First-principles data

Compound & Symmetry & System & Theory & Result \\
\hline
Ni & Fm-3m & Ag solute atom at the (111) surface, stepped (557) surface, unreconstructed, close-packed {100}-faceted steps, 12.0 Å terraces, atomic Ag adsorbed at fcc terrace sites 7.3 Å apart parallel to the step & DFT (PBEsol) & Δz above the unrelaxed top layer of the terrace 2.04 Å; closest Ag-Ni contact 2.53 Å \\
Mo & Im-3m & atomic H adsorbate on the (110)-oriented surface, unreconstructed vicinal (5 4 -1) surface, steps along [1-11], terrace width 11.5 Å, one H per 8.1 Å of step length, H at a mid-terrace site coordinated to 3 terrace Mo & DFT (PBEsol) & Δz above the unrelaxed top layer of the terrace 1.01 Å; closest H-Mo contact 1.93 Å \\
Ru & P63/mmc & solute Cu on the (0001) surface, unreconstructed, with the B step (close-packed, with a triangular microfacet), on the vicinal (01-19) surface with terraces 10.5 Å wide on average, between A and B steps in turn, one Cu per 8.1 Å of step, with Cu as an adatom on the terrace, in an fcc hollow & DFT (PBEsol) & Δz above the unrelaxed top layer of the terrace 1.91 Å; closest Cu-Ru contact 2.51 Å \\
Cu & Fm-3m & In solute atom at the (111) surface, unreconstructed vicinal (557), A-type steps, 12.4 Å terraces, In substituting for a mid-terrace surface Cu atom, one per 7.6 Å of step length & DFT (PBEsol) & Δz above the unrelaxed top layer of the terrace 0.58 Å; closest In-Cu contact 2.63 Å \\